Computed values

| compound | symmetry | case | functional | calculated VBM–CBM gap [eV] |
|---|---|---|---|---|
| Zr5In | Cmmm, no. 65 | (010) facet, thickness t = 20.4 Å | HISS | 0.0 |
| Ga3BNAs3 | Cm, no. 8 | (010) facet, thickness t = 3.7 Å | r²SCAN | 2.1 |